Computed values

Q: What does r²SCAN give for InAl3S6 (P31)?
A: The shear modulus is 22 GPa and the Young's modulus is 55 GPa.

Task: estimate the GGA-PBEsol result for Hf3Fe6H8 (I41/a).
Answer: bulk modulus 155 GPa

Q: What does r2SCAN+rVV10 give for a 1T-vanadium disulfide(0001) slab?
A: The surface energy is 0.2 J/m².

Q: What does r²SCAN give for Pd3Si (I-4)?
A: The volume is 14 Å³ per atom.